PBEsol predicts that hexagonal HfSiC2 (P6_3mc) (under biaxial strain of +1.6% in the (0001) plane, other dimensions fixed) has an orientationally averaged effective hole mass (harmonic average) of 0.471 m_e and a mean in-plane stress σ_∥ (positive = tensile) of 5.814 GPa.
GW (G0W0@PBE) predicts that B2NP (Cmm2) has a calculated lowest direct bandgap of 2.009 eV.
LDA gives monoclinic HfVO4 (P2_1) (FM ordering) a largest atomic spin magnetic moment of 0.945 Bohr magnetons.
SevenNet-0 (machine-learned potential) predicts that monoclinic CGe4Si7 (Cm) has a lowest ω_opt(Γ) (< 0 if imaginary) of 59.20 cm⁻¹.